Rh3Co4 (R3m), (11-20) surface, 3.9 Å film; r2SCAN; total magnetic moment per atom 1.69 μB per atom